DFT results

r2SCAN+U run on CoMgO2 in C2/c, no. 15 finished: calculated band gap = 2.97 eV